DFT results

* Bi<sub>2</sub>Sb<sub>2</sub>As<sub>3</sub>Br<sub>3</sub> (Cm, #8), [010] axis strained uniaxially by -2.4%: PBE+D3(BJ) density of states within about 0.2 eV of the Fermi level 0.253 states/eV per atom, energy relative to the unstrained cell 2.041 meV/atom, uniaxial stress, positive in tension -0.988 GPa
* W<sub>2</sub>SSe<sub>3</sub> (P3m1, #156), [1-100] axis strained uniaxially by -1%: PBE+D3(BJ) mean transverse strain 0.169 %
* SnWNiBaO<sub>6</sub> (F-43m, #216): SevenNet-l3i5 (machine-learned potential) (remark: without LO-TO splitting) top optical phonon 800 cm-1
* AlGa<sub>7</sub>Zn<sub>4</sub> (Amm2, #38): WC energy of formation 0.0 eV/atom